DFT results

| formula | symmetry | theory | result |
|---|---|---|---|
| ordered EuMgSi0.5Ge0.5 | Pmc21, No. 26 | PBEsol | density ρ 5.443 g/cm³; ⟨d_NN⟩ 2.865 Å; cell parameter a 4.428 Å; lattice parameter b 8.388 Å; length of lattice vector c 7.445 Å; mean distance between the europium site and the 16 closest atoms 3.476 Å |
| Al2InSeS2 | C2/m, No. 12 | r²SCAN+D3(BJ) | density ρ 3.494 g/cm³; ⟨d_NN⟩ 2.378 Å; cell parameter a 17.23 Å; lattice parameter b 3.669 Å; length of lattice vector c 9.653 Å; angle β between the conventional lattice vectors a and c 103.8 ° |
| Au2ZnF8 | C2/m, No. 12 | r²SCAN+rVV10 | density ρ 6.873 g/cm³; ⟨d_NN⟩ 1.937 Å; cell parameter a 8.924 Å; lattice parameter b 6.418 Å; length of lattice vector c 5.262 Å; angle β between the conventional lattice vectors a and c 101.5 ° |
| Al2C3 | C2/m, No. 12 | r2SCAN | density ρ 3.298 g/cm³; ⟨d_NN⟩ 1.683 Å; cell parameter a 4.199 Å; lattice parameter b 4.198 Å; length of lattice vector c 5.552 Å; angle β between the conventional lattice vectors a and c 112.2 ° |